Simulation summary

- Mg6CdZnO8 in C2/m, neutral O vacancy (site 3 of 4), 32-atom cell: HSE06 average outward movement of the atoms coordinating the defect site -0.029 Å, displacement d_max of the most displaced host atom 0.283 Å
- AlZn3Sc4 in R-3m, neutral Zn antisite on the Sc site (ZnSc) (8-fold site), 32-atom simulation cell: vdW-DF-C09 DOS near E_F (about ±0.4 eV) 0.744 states/eV per atom